First-principles data

DD-PBE0 on HSE06 geometries run on diamond cubic Si (Fd-3m), Sn on Si's site next to a vacancy of Si, charge +1, spin 1/2, about C2h symmetry, nucleus: Si with 3 Si at 2.35 to 2.39 Å and 1 Sn at 2.87 Å, with the most spin, mean of 2 alike (remark: sensitive to the k-mesh) finished: net spin on the atom (in its Voronoi cell) = 0.171 electrons
hybrid DFT (HSE06) run on polar orthorhombic hafnium oxide (Pca2₁), complex formed by an O vacancy and a Hf vacancy (VO–VHf), charge -1, spin 1/2, on the O site with 3 Hf at a mean 2.10 Å, about C1 symmetry, nucleus: Hf with 7 O at 2.08 to 2.23 Å, 2.08 Å from the atom with the most spin (remark: this charge is never the stable one; the electron may be partly the host's own) finished: net spin on the atom (in its Voronoi cell) = -0.006 electrons, net d spin on the atom (in its PAW sphere) = -0.007 electrons
DD-PBE0 on HSE06 geometries run on 4H-silicon carbide, complex formed by a F interstitial defect and a F atom occupying a C lattice site (Fᵢ–F_C), 4H polytype, charge +1, spin 1/2, on the quasi-cubic site of C, about C1 symmetry, nucleus: Si with 1 F at 1.76 Å and 3 C at 1.83 to 1.85 Å, 3.51 Å from the atom with the most spin (remark: probably depends on the cell's size) finished: net spin on the atom (in its Voronoi cell) = 0.045 electrons